Calculated properties

Within r²SCAN+rVV10, ZnGa2Br8 (C2/m) is found to have an electron band mass of 0.64 mₑ.

Within r2SCAN meta-GGA, double perovskite La2ZnIrO6 is found to have an electron band mass of 3.20 mₑ.